Computed values

When H interstitial in amorphous In-Ga-Zn-O (In:Ga:Zn = 1:3:6) (154-atom sample no. 1) is calculated with HISS + transition-state theory with r2SCAN prefactors (remark: a learned potential made the glass; the activation energy is too high, to judge by measurements), the log10 D$_0$ (cm²/s), q = +1, 100–400 °C is -1.3.